Crystal, Space group, Method, Result
Sr3SnSeS3, "Cm, no. 8", "a calculation of effective masses (r2SCAN on HSE06's structure, without spin-orbit coupling)", mh* along the lightest direction 0.10 m_0; hole effective mass in the heaviest direction 0.29 m_0; splitting between the top two valence bands at the VBM 2.46 eV; closest approach in energy of the next band to the lowest conduction band in the vicinity of the CBM 0.14 eV; minimum energy spacing between the highest and second-highest valence bands near the band edge 2.37 eV; energy of the lowest opposite-spin conduction state above the conduction band minimum 0.00 eV
HfSnO3, R-3, "a calculation of effective masses (r2SCAN on HSE06's structure, without spin-orbit coupling)", mh* along the lightest direction 0.56 m_0; hole effective mass in the heaviest direction 0.72 m_0; splitting between the top two valence bands at the VBM 2.04 eV; closest approach in energy of the next band to the lowest conduction band in the vicinity of the CBM 0.13 eV; minimum energy spacing between the highest and second-highest valence bands near the band edge 1.82 eV; energy of the lowest opposite-spin conduction state above the conduction band minimum 0.00 eV
Ba2HfPoO6, "Fm-3m, no. 225", "a calculation of effective masses (r2SCAN on HSE06's structure, without spin-orbit coupling)", mh* along the lightest direction 0.44 m_0; hole effective mass in the heaviest direction 0.44 m_0; splitting between the top two valence bands at the VBM 1.96 eV; closest approach in energy of the next band to the lowest conduction band in the vicinity of the CBM 0.18 eV; minimum energy spacing between the highest and second-highest valence bands near the band edge 1.79 eV
natrite (Na2CO3), -, "a calculation of effective masses (r2SCAN on HSE06's structure, without spin-orbit coupling)", mh* along the lightest direction 2.03 m_0; hole effective mass in the heaviest direction 42.6 m_0; splitting between the top two valence bands at the VBM 0.14 eV; r2SCAN minimum direct CB1–CB2 splitting near the CBM 1.44 eV; minimum energy spacing between the highest and second-highest valence bands near the band edge 0.03 eV; energy of the lowest opposite-spin conduction state above the conduction band minimum 0.00 eV
CdZnGe2P4, "I-4, no. 82", "a calculation of effective masses (r2SCAN on HSE06's structure, without spin-orbit coupling)", mh* along the lightest direction 0.41 m_0; hole effective mass in the heaviest direction 0.48 m_0; splitting between the top two valence bands at the VBM 0.09 eV; closest approach in energy of the next band to the lowest conduction band in the vicinity of the CBM 0.29 eV; minimum energy spacing between the highest and second-highest valence bands near the band edge 0.01 eV; average effective mass of the heavier carrier (r2SCAN) 0.45 m_0
NaSrP, "P-62m, no. 189", "a calculation of effective masses (r2SCAN on HSE06's structure, without spin-orbit coupling)", mh* along the lightest direction 0.22 m_0; hole effective mass in the heaviest direction 1.67 m_0; splitting between the top two valence bands at the VBM 0.24 eV; closest approach in energy of the next band to the lowest conduction band in the vicinity of the CBM 0.13 eV; minimum energy spacing between the highest and second-highest valence bands near the band edge 0.16 eV; average effective mass of the heavier carrier (r2SCAN) 0.53 m_0
CdInGaS4, "R3m, no. 160", "a calculation of effective masses (r2SCAN on HSE06+D3's structure, without spin-orbit coupling)", mh* along the lightest direction 1.27 m_0; splitting between the top two valence bands at the VBM 0.00 eV; closest approach in energy of the next band to the lowest conduction band in the vicinity of the CBM 0.89 eV; minimum energy spacing between the highest and second-highest valence bands near the band edge 0.00 eV
SrCdSn2O6, "R3, no. 146", "a calculation of effective masses (r2SCAN on HSE06's structure, without spin-orbit coupling)", mh* along the lightest direction 2.91 m_0; hole effective mass in the heaviest direction 6.12 m_0; splitting between the top two valence bands at the VBM 0.17 eV; r2SCAN minimum direct CB1–CB2 splitting near the CBM 3.03 eV; minimum energy spacing between the highest and second-highest valence bands near the band edge 0.00 eV
Tl3NbO4, Imm2, "a calculation of effective masses (r2SCAN on HSE06's structure, without spin-orbit coupling)", mh* along the lightest direction 0.83 m_0; hole effective mass in the heaviest direction 2.31 m_0; splitting between the top two valence bands at the VBM 1.16 eV; closest approach in energy of the next band to the lowest conduction band in the vicinity of the CBM 0.85 eV; minimum energy spacing between the highest and second-highest valence bands near the band edge 0.79 eV
Cd2P3I, "C2/c, no. 15", "a calculation of effective masses (r2SCAN on HSE06's structure, without spin-orbit coupling)", mh* along the lightest direction 0.44 m_0; hole effective mass in the heaviest direction 1.24 m_0; splitting between the top two valence bands at the VBM 0.73 eV; closest approach in energy of the next band to the lowest conduction band in the vicinity of the CBM 0.72 eV; minimum energy spacing between the highest and second-highest valence bands near the band edge 0.48 eV; average effective mass of the heavier carrier (r2SCAN) 0.70 m_0
Ca6SiN2Se, "R32, no. 155", "a calculation of effective masses (r2SCAN on HSE06's structure, without spin-orbit coupling)", mh* along the lightest direction 0.39 m_0; hole effective mass in the heaviest direction 0.43 m_0; splitting between the top two valence bands at the VBM 0.03 eV; closest approach in energy of the next band to the lowest conduction band in the vicinity of the CBM 0.00 eV; minimum energy spacing between the highest and second-highest valence bands near the band edge 0.01 eV; average effective mass of the heavier carrier (r2SCAN) 0.42 m_0
Sc3AsSe2Br2, Immm, "a calculation of effective masses (r2SCAN on HSE06+D3's structure, without spin-orbit coupling)", mh* along the lightest direction 0.19 m_0; splitting between the top two valence bands at the VBM 0.21 eV; closest approach in energy of the next band to the lowest conduction band in the vicinity of the CBM 0.17 eV; minimum energy spacing between the highest and second-highest valence bands near the band edge 0.15 eV; average effective mass of the heavier carrier (r2SCAN) 0.68 m_0
NaLi2AuS2, Ibam, "a calculation of effective masses (r2SCAN on HSE06's structure, without spin-orbit coupling)", mh* along the lightest direction 0.44 m_0; hole effective mass in the heaviest direction 1.36 m_0; splitting between the top two valence bands at the VBM 0.20 eV; closest approach in energy of the next band to the lowest conduction band in the vicinity of the CBM 0.36 eV; minimum energy spacing between the highest and second-highest valence bands near the band edge 0.14 eV
ZnGaGeP3, "Cm, no. 8", "a calculation of effective masses (r2SCAN on HSE06's structure, without spin-orbit coupling)", mh* along the lightest direction 0.14 m_0; hole effective mass in the heaviest direction 10.26 m_0; splitting between the top two valence bands at the VBM 0.32 eV; closest approach in energy of the next band to the lowest conduction band in the vicinity of the CBM 0.92 eV; minimum energy spacing between the highest and second-highest valence bands near the band edge 0.25 eV; average effective mass of the heavier carrier (r2SCAN) 0.33 m_0
Ruddlesden-Popper Sr2SnO4, "I4/mmm, no. 139", DFT (r2SCAN), mh* along the lightest direction 0.97 m_0; hole effective mass in the heaviest direction 2.59 m_0; DOS effective mass md* for holes 3.30 m_0; splitting between the top two valence bands at the VBM 0.39 eV; minimum energy spacing between the highest and second-highest valence bands near the band edge 0.23 eV; absolute VBM offset between spin channels 0.00 eV
PtGeS, "P2_13, no. 198", "a calculation of effective masses (r2SCAN on HSE06's structure, without spin-orbit coupling)", mh* along the lightest direction 0.36 m_0; hole effective mass in the heaviest direction 0.36 m_0; splitting between the top two valence bands at the VBM 0.55 eV; closest approach in energy of the next band to the lowest conduction band in the vicinity of the CBM 0.04 eV; minimum energy spacing between the highest and second-highest valence bands near the band edge 0.18 eV; maximum electron or hole effective mass over all directions (r2SCAN) 1.85 m_0
CdIn2Se4, "R-3m, no. 166", "a calculation of effective masses (r2SCAN on HSE06+D3's structure, without spin-orbit coupling)", mh* along the lightest direction 0.63 m_0; hole effective mass in the heaviest direction 25.88 m_0; splitting between the top two valence bands at the VBM 1.04 eV; closest approach in energy of the next band to the lowest conduction band in the vicinity of the CBM 1.32 eV; minimum energy spacing between the highest and second-highest valence bands near the band edge 0.00 eV
Cd2SiO4, "I-42m, no. 121", "a calculation of effective masses (r2SCAN on HSE06's structure, without spin-orbit coupling)", mh* along the lightest direction 1.97 m_0; hole effective mass in the heaviest direction 2.72 m_0; splitting between the top two valence bands at the VBM 0.51 eV; closest approach in energy of the next band to the lowest conduction band in the vicinity of the CBM 5.00 eV; minimum energy spacing between the highest and second-highest valence bands near the band edge 0.20 eV
Al2O3, "Cmc2_1, no. 36", "a calculation of effective masses (r2SCAN on HSE06's structure, without spin-orbit coupling)", mh* along the lightest direction 3.04 m_0; hole effective mass in the heaviest direction 8.85 m_0; splitting between the top two valence bands at the VBM 0.11 eV; closest approach in energy of the next band to the lowest conduction band in the vicinity of the CBM 4.32 eV; minimum energy spacing between the highest and second-highest valence bands near the band edge 0.00 eV
HgTaO3, "C2/m, no. 12", "a calculation of effective masses (r2SCAN on HSE06's structure, without spin-orbit coupling)", mh* along the lightest direction 0.36 m_0; hole effective mass in the heaviest direction 4.02 m_0; splitting between the top two valence bands at the VBM 0.84 eV; closest approach in energy of the next band to the lowest conduction band in the vicinity of the CBM 1.09 eV; minimum energy spacing between the highest and second-highest valence bands near the band edge 0.69 eV
LiBeSb, "P6_3mc, no. 186", "a calculation of effective masses (r2SCAN on HSE06's structure, without spin-orbit coupling)", mh* along the lightest direction 0.10 m_0; hole effective mass in the heaviest direction 0.55 m_0; splitting between the top two valence bands at the VBM 0.16 eV; closest approach in energy of the next band to the lowest conduction band in the vicinity of the CBM 0.68 eV; minimum energy spacing between the highest and second-highest valence bands near the band edge 0.08 eV; average effective mass of the heavier carrier (r2SCAN) 0.36 m_0
GaTeCl, "P3m1, no. 156", "a calculation of effective masses (r2SCAN on HSE06+D3's structure, without spin-orbit coupling)", mh* along the lightest direction 0.47 m_0; hole effective mass in the heaviest direction 3.82 m_0; splitting between the top two valence bands at the VBM 0.00 eV; closest approach in energy of the next band to the lowest conduction band in the vicinity of the CBM 1.43 eV; minimum energy spacing between the highest and second-highest valence bands near the band edge 0.00 eV
Zn4Si4Sb3As5, "P1, no. 1", DFT (r2SCAN), mh* along the lightest direction 0.22 m_0; hole effective mass in the heaviest direction 0.40 m_0; DOS effective mass md* for holes 0.38 m_0; splitting between the top two valence bands at the VBM 0.10 eV; minimum energy spacing between the highest and second-highest valence bands near the band edge 0.03 eV; absolute VBM offset between spin channels 0.00 eV
ZrTiN2I2, "Pmm2, no. 25", r2SCAN+D4, mh* along the lightest direction 0.17 m_0; hole effective mass in the heaviest direction 1.48 m_0; splitting between the top two valence bands at the VBM 0.44 eV; avg. intralayer hole eff. mass 0.30 m_0
ThGeO4, "I4_1/amd, no. 141", "a calculation of effective masses (r2SCAN on HSE06's structure, without spin-orbit coupling)", mh* along the lightest direction 0.74 m_0; hole effective mass in the heaviest direction 18.53 m_0; splitting between the top two valence bands at the VBM 0.00 eV; closest approach in energy of the next band to the lowest conduction band in the vicinity of the CBM 1.17 eV; minimum energy spacing between the highest and second-highest valence bands near the band edge 0.00 eV
Na2Ca3AgSb3, "Amm2, no. 38", "a calculation of effective masses (r2SCAN on HSE06's structure, without spin-orbit coupling)", mh* along the lightest direction 0.15 m_0; hole effective mass in the heaviest direction 1.49 m_0; splitting between the top two valence bands at the VBM 0.21 eV; closest approach in energy of the next band to the lowest conduction band in the vicinity of the CBM 0.29 eV; minimum energy spacing between the highest and second-highest valence bands near the band edge 0.15 eV; average effective mass of the heavier carrier (r2SCAN) 0.37 m_0
InTeI, Cmc21, "a calculation of effective masses (r2SCAN on HSE06+D3's structure, without spin-orbit coupling)", mh* along the lightest direction 0.36 m_0; hole effective mass in the heaviest direction 0.98 m_0; splitting between the top two valence bands at the VBM 0.14 eV; closest approach in energy of the next band to the lowest conduction band in the vicinity of the CBM 0.57 eV; minimum energy spacing between the highest and second-highest valence bands near the band edge 0.05 eV
Pb2ZrTiO6, "R3, no. 146", "a calculation of effective masses (r2SCAN on HSE06's structure, without spin-orbit coupling)", mh* along the lightest direction 0.76 m_0; hole effective mass in the heaviest direction 0.81 m_0; splitting between the top two valence bands at the VBM 0.99 eV; closest approach in energy of the next band to the lowest conduction band in the vicinity of the CBM 0.11 eV; minimum energy spacing between the highest and second-highest valence bands near the band edge 0.89 eV
HfNbHS4, P3m1, r2SCAN+D4, mh* along the lightest direction 0.30 m_0; splitting between the top two valence bands at the VBM 0.00 eV; avg. intralayer hole eff. mass 0.30 m_0
perovskite SrTaO2N, I4/mcm, "a calculation of effective masses (r2SCAN on HSE06's structure, without spin-orbit coupling)", mh* along the lightest direction 0.15 m_0; hole effective mass in the heaviest direction 2.36 m_0; splitting between the top two valence bands at the VBM 0.42 eV; closest approach in energy of the next band to the lowest conduction band in the vicinity of the CBM 0.03 eV; minimum energy spacing between the highest and second-highest valence bands near the band edge 0.34 eV; energy of the lowest opposite-spin conduction state above the conduction band minimum 0.00 eV
LuMg2SbO6, "R3, no. 146", "a calculation of effective masses (r2SCAN on HSE06's structure, without spin-orbit coupling)", mh* along the lightest direction 4.81 m_0; hole effective mass in the heaviest direction 5.12 m_0; splitting between the top two valence bands at the VBM 0.17 eV; closest approach in energy of the next band to the lowest conduction band in the vicinity of the CBM 3.18 eV; minimum energy spacing between the highest and second-highest valence bands near the band edge 0.03 eV; energy of the lowest opposite-spin conduction state above the conduction band minimum 0.00 eV
rock-salt CaO, Fm-3m, "a calculation of effective masses (r2SCAN on HSE06's structure, without spin-orbit coupling)", mh* along the lightest direction 1.42 m_0; hole effective mass in the heaviest direction 1.42 m_0; splitting between the top two valence bands at the VBM 0.00 eV; closest approach in energy of the next band to the lowest conduction band in the vicinity of the CBM 4.39 eV; minimum energy spacing between the highest and second-highest valence bands near the band edge 0.00 eV